DFT results

* HgU2O7 in C2/m, No. 12, gap: HSE06, wavelength: 589, thickness: 500: HSE06, changed by as much as spin-orbit coupling changes PBE's calculated band gap with SOC 2.81 eV
* KZnSb in P-6m2, No. 187, gap: HSE06, wavelength: 589, thickness: 500: HSE06, changed by as much as spin-orbit coupling changes PBE's calculated band gap with SOC 1.05 eV
* TlCu4Ga3Cl16 in Cc, No. 9: HSE06 hybrid DFT calculated band gap with SOC 1.86 eV